First-principles data

When K2Ti7O7 (P3) is calculated with a learned potential, on a structure that the potential relaxed and DFT didn't, the equilibrium volume V0 from ML force field relaxation only (no DFT relaxation) is 14.71 Å3/atom, the formation energy from a machine-learning potential on its own relaxed structure without DFT relaxation is -2.315 eV atom⁻¹ and the MLIP energy above competing phases (MLIP-relaxed structure, no DFT relaxation) is 100 meV atom⁻¹.
We ran r2SCAN on the (201) facet of Nd8O9Se3 (P21/m) and found that its surface energy σ is 0.75 J m-2.
We ran r²SCAN+rVV10 on Cs2KCa2F7 (I4/mmm) and found that its density ρ is 3.74 g/cc, its energy relative to the most stable decomposition products is 36 meV atom⁻¹ and its cohesive energy per atom is 4.71 eV atom⁻¹.
We ran r²SCAN+rVV10 on ordered In0.5Ga0.5As (Pca21) and found that its magnetic moment per atom is 0.00 μB per atom.